BiSbS<sub>3</sub> [C2/m]; r2SCAN+D3(BJ); average bond length from Bi to its 3 closest atoms 2.599 Å